Computed values

| Compound | Symmetry | Case | Method | Lowest zone-centre optic mode frequency (negative when imaginary) [1/cm] |
|---|---|---|---|---|
| LiBaAs | P-6m2 | - | SevenNet-l3i5 (machine-learned potential) | 58.67 |
| orthorhombic CoFePt2Ni4 | #47 | - | PET-OMat-S (machine-learned potential) | 96.44 |
| tetragonal Zr2Ni | #140 | - | PET-OMAD-S (machine-learned potential) | 98.65 |
| rhombohedral Co3InO6 | #146 | - | PET-OMat-S (machine-learned potential) | 156.5 |
| Ga2AlAs3 | P3m1 | -2.4% biaxial strain in the (10-10) plane | PET-OMAD-S (machine-learned potential) | 48.10 |
| anatase TiO2 | I41/amd | - | Buckingham (force field) | 225.8 |
| CaCo2SnO6 | R32 | - | MACE-MPA-0 (machine-learned potential) | -220.5 |
| orthorhombic ordered AlP0.75As0.25 | #38 | - | MACE-MPA-0+D3(BJ) (machine-learned potential) | 86.83 |